DFT results

With DFT-PBEsol, we obtain for InGaAlN3 [P3m1] a lattice constant a of 3.264 Å, a lattice constant c of 16.07 Å, a density of 5.678 g/cm³ and a mean distance to the nearest neighbour of 1.947 Å.